Simulation summary

With rev-vdW-DF2, we obtain for Nb in place of one Co atom 0.1 Å below the Co/Si-terminated CoSi(100) surface a height of Nb above the clean surface's top atoms of 0.51 Å, a displacement of Nb from the lattice site of 0.57 Å, a distance from Nb to the nearest Si of 2.49 Å, a distance from Nb to the nearest Co of 2.89 Å, a Bader charge of Nb of 0.71 e and a largest displacement of a host atom of 0.16 Å. Calculations on AlH2(Me-amd) adsorbed on Al-terminated NiAl(100) (Me-amd: N,N'-dimethylacetamidinate) with detailed balance with unit sticking on r²SCAN+rVV10//rev-vdW-DF2 (remark: the same calculation in rev-vdW-DF2 missed its lab check on binding energies) yield a log10 of the desorption rate constant in s⁻¹ (200 °C) of -21.0, a log10 of the desorption rate constant in s⁻¹ (300 °C) of -13.6 and a log10 of the desorption rate constant in s⁻¹ (400 °C) of -8.5. Calculations on the O-site F dopant in amorphous InGaZnO (In/Ga/Zn = 3/1/1) (at an O position whose bonds to In were 2.12, 2.24, 2.34 and 2.37 Å long before the defect was created) with DD-PBE0 (remark: a learned potential made the glass; not checked against measurements; one site in one model; one of its charges may have a lower form; the ion has left its site, so it's more like an interstitial near a neutral vacancy; includes a lasting rearrangement of the glass) yield a transition level below conduction band (+1/-1) of -0.80 eV. With harmonic transition-state theory on rev-vdW-DF2, we obtain for the elementary step CH2CCH* → CHCCH* + H* at the Al/Ru-terminated (110) surface of RuAl (remark: this method missed its lab check on barriers) a log10 of the forward rate constant in s⁻¹ (200 °C) of 6.8, a log10 of the forward rate constant in s⁻¹ (300 °C) of 7.9, a log10 of the forward rate constant in s⁻¹ (400 °C) of 8.7 and a log10 of the backward rate constant in s⁻¹ (300 °C, per site at unit coverages) of 8.1. With ωB97X-D3(BJ), we obtain for the first-order saddle point on the gas-phase protolysis pathway from SiF4 + CH3CH2OH to SiF3OCH2CH3 + HF (singlet reaction channel) a H-F distance (forming bond) of 1.18 Å and a H-F Mayer bond order (forming bond) of 0.45. With PBEsol ΔSCF on r²SCAN geometries, we obtain for the Y_Hf–V_O complex in HfZrO4 (space group No. 7) (polar orthorhombic phase, Hf and Zr in alternate (001) planes, charge -1, on the O site with 2 Hf at 2.12 to 2.24 Å and 2 Zr at 2.15 to 2.26 Å, atom: Hf with 6 O at 2.04 to 2.28 Å, 2.3 Å from the defect) (remark: such values missed their lab check, which had only other elements; the frozen core may make Hf's shifts 10 to 20% too large) a core-level Hf 4f binding-energy shift (relative to the perfect crystal) of -0.67 eV. Calculations on polar orthorhombic (Pca21) ZrO2 with Be on 3.12% of the cation sites and compensating vacancies on 1.56% of the O sites ((111) film at 0% biaxial strain, one quasi-random Zr31BeO63 cell, uniform polarization reversal with oxygen crossing the cation planes, through Pbcm) with r²SCAN+rVV10 yield a volume per cation site (at the transition state) of 33.27 Å³ and a calculated band gap (at the transition state) of 3.57 eV. With PBEsol ΔSCF on r²SCAN+rVV10 geometries, we obtain for a C atom (in C7H9Ru; bonded to H, 2 C and Ru; one of 4 alike) of the adsorbed product of the step O-H* + Ru(EtCp)(dmpd) → O-Ru(EtCp)* + Hdmpd (dmpd = 2,4-dimethylpentadienyl) on (101)-oriented α-cristobalite SiO2 with a single-silanol surface concentration of 4.9 × 10¹⁴ cm⁻² (surface concentration Γ = 0.61 nm⁻²) (remark: not checked against measurements; the product may have lower forms) a core-level C 1s binding-energy shift (relative to C bonded to H, 2 C and Ru in gaseous Ru(EtCp)(dmpd), C-C 1.43 Å, C-Ru 2.22 Å) of 0.50 eV. With PBEsol (partly with r²SCAN force constants) + T-matrix, we obtain for a Br_C center in 3C-SiC (defect charge of +1) (remark: not checked against measurements; the defect's scattering is probably a little low; a charged defect's resonance can depend on the cell's size; from a small supercell, whose images affect the defect strongly) a lowest resonant phonon-scattering frequency (sharp or broad, from the scattering phase shifts) of 4.2 THz. Calculations on the reaction Ru(Me-amd)2(CO)2* → Ru(CH3NC(CH3)NCH2)(Me-amd)(CO)2* + H* on Ru(0001) precovered with 1.9 Me-amd per nm² (1.59 nm² cell, Me-amd: N,N'-dimethylacetamidinate) with optB88-vdW//rev-vdW-DF2 (remark: the same calculation in rev-vdW-DF2 missed its lab check on clean surfaces' barriers; the clean surface was searched harder than the layer) yield an energy of the transition state less that on the clean surface, both relative to the gas of 1.03 eV. With HSE06, we obtain for the La_Zr–Si_Zr complex in baddeleyite (ZrO2) (charge 0, spin 1/2, about C1 symmetry, nucleus: Zr with 7 O at 2.08 to 2.27 Å, 2.27 Å from the atom with the most spin) (remark: a lower, rearranged state exists; the isotropic part is numerically unsure by about 3 MHz; the isotropic part lacks core polarization) an isotropic ⁹¹Zr hyperfine coupling a of 10.5 MHz. With r²SCAN, we obtain for the Be_Ga–V_Ga complex in GaN (total spin moment of 1 μB in the +1 charge state and 0 μB in the 0 charge state, with a metastable structure in the 0 charge state) (remark: the same atoms are lower as another defect; a lower electronic state was found; such values missed their lab check) a relaxation energy (charge +1, from the geometry of charge 0) of 0.55 eV, a Huang Rhys factor (charge +1, from the geometry of charge 0) of 12, an effective phonon energy (charge +1, along the +1/0 configuration coordinate) of 39 meV, a relaxation energy (charge 0, from the geometry of charge +1) of 0.57 eV, a Huang Rhys factor (charge 0, from the geometry of charge +1) of 12 and an effective phonon energy (charge 0, along the +1/0 configuration coordinate) of 41 meV. Calculations on EtOH adsorbed on bare anatase TiO2(001) (0.78 intact molecules per nm²) with ωB97M-V//r²SCAN+rVV10 (remark: the real surface's reconstruction is left out; the surface is metastable, as it has a lower form; at best metastable, as a reacted form is lower in r2SCAN+rVV10; a bond of the surface opens) yield an adsorption energy (negative if bound) of -1.26 eV. With HSE06, we obtain for the B_Si–C_N complex in β-Si3N4 (N site surrounded by 3 Si atoms averaging 1.74 Å away, m_tot(q = -1) = 1 μB, m_tot(q = -2) = 0 μB, q = -1 not in its ground-state configuration) (remark: the pair isn't bound at some charges; such energies were too low in their lab check) a vertical emission energy if radiative (electron capture at charge -1) of 1.90 eV, a vertical photoionization energy (electron release from charge -2) of 3.50 eV, a vertical emission energy if radiative (hole capture at charge -2) of 2.27 eV and a vertical photoionization energy (hole release from charge -1) of 3.86 eV. With rev-vdW-DF2, we obtain for the band of the bend of CH bonded to two C and Mo (the lower in wavenumber of 2 such; one mode per cell) at the reacting site before the step C5H5* + H* → CpH (earlier: CpH dissociates at a bond to H) on bare Mo(110) (1.1 nm² cell) (remark: not checked against measurements) an infrared intensity (per cell, field normal to the surface) of 6.7 km/mol. Calculations on the reaction O-H* + AlMeCl2 → O-AlCl2* + CH4 (first ligand exchange) on hydroxylated monoclinic HfO2(-111) surface bearing 2.3 terminal OH and 2.3 bridging OH per nm² (1.31 nm² supercell) with HSE06-D3(BJ)//r²SCAN+rVV10 (remark: r2SCAN+rVV10 missed its lab check on barriers; a barrierless path may exist) yield an activation barrier (from the adsorbed state) of 0.84 eV, a transition-state energy (relative to the separated reactants) of -2.38 eV and a reverse barrier (from the adsorbed products) of 1.46 eV. With RPBE ΔSCF on r²SCAN+rVV10 geometries, we obtain for a Co atom (in C11H10Co2O5; bonded to 5 C, and to Cu of the surface) of the adsorbed product of the step CCTBA → CO* + C11H10Co2O5* (CCTBA dissociates at its Co-C bond) on bare Cu(111) (coverage 1.14 per nm²) (remark: not checked against measurements; the product may have lower forms; less sure for a transition metal in a compound) a core-level Co 2p3/2 binding-energy shift (relative to Co bonded to 5 C and Co in gaseous CCTBA, after adding the adsorbate-free surface's work function) of -2.55 eV. With r²SCAN on HSE06 geometries, we obtain for an Os_Ge center in rutile GeO2 (charge 0, spin 1, about D2h symmetry, nucleus: Ge with 6 O at 1.86 to 1.93 Å, 2.93 Å from the atom with the most spin, mean of 2 alike) a quadrupole coupling eQVzz/h of ⁷³Ge of -23.2 MHz and a net spin on the atom (in its Voronoi cell) of -0.003 electrons. With harmonic transition-state theory on RPBE//rev-vdW-DF2, we obtain for dissociation of adsorbed SiH2I2 into SiHI2* and H* on Si-terminated MoSi2(112) (tetragonal phase) bearing 1.8 C6H6 per nm² (surface cell area 1.65 nm²) a log10 of the reaction probability per collision from the gas (300 °C, if the layer doesn't block it) of -11.4. Calculations on the gas-phase dissociative ionization e⁻ + Mo(MeCp)(NO) → Mo(NO) + MeCp⁺ + 2 e⁻ with CCSD(T)//ωB97X-D3(BJ) (remark: not checked against measurements; some of this molecule's thresholds have a large triples correction; a ground state's spin is unsure; spin-contaminated) yield a thermochemical threshold energy at 0 K of 11.89 eV. With PBEsol on r²SCAN geometries, we obtain for vacancy-assisted Cd migration in ScAl (space group No. 221) (occupying the Sc lattice site, associated with a missing Sc atom) (remark: the same calculation in r2SCAN missed its lab check; the whole cell distorts, so it may depend on the cell's size; an upper bound) an activation energy of diffusion at a fixed vacancy concentration of 1.48 eV. With r²SCAN on r²SCAN+rVV10 geometries, we obtain for a surface Zn atom (bonded to 3 O, and to Cl of the adsorbate; 0.2 Å below the adsorbate-free surface's top heavy atom) beside the adsorbed product of the step Si2Cl6 → SiCl3* + SiCl3* (SiCl3 = trichlorosilyl) on clean wurtzite ZnO(10-10) (surface concentration Γ = 0.75 nm⁻²) (remark: the product may have lower forms) a Bader charge of Zn (ground state) of 1.26 e and a Bader charge of Zn (with the core hole, counting its charge) of 1.82 e. Calculations on atomic O adsorbed on Rh(111) precovered with 11.9 F per nm² (1.01 nm² cell) with r²SCAN+rVV10//rev-vdW-DF2 (remark: the same calculation in rev-vdW-DF2 missed its lab check on clean surfaces; the slab's lower magnetic state isn't used) yield a formation energy (against H2O(g) and H2(g)) of 1.22 eV and a change in adsorption energy from the clean surface (positive if weaker) of 1.05 eV. With binary-encounter-Bethe (BEB) theory on G0W0 levels//ωB97X-D3(BJ), we obtain for gaseous TiHF (name: fluorohydridotitanium) (remark: not checked against measurements) a total electron-impact ionization cross section at 8 eV of 0.0181 Å², a total electron-impact ionization cross section at 10 eV of 0.218 Å², a total electron-impact ionization cross section at 12 eV of 0.674 Å², a total electron-impact ionization cross section at 15 eV of 1.41 Å², a total electron-impact ionization cross section at 20 eV of 2.71 Å² and a total electron-impact ionization cross section at 30 eV of 4.28 Å².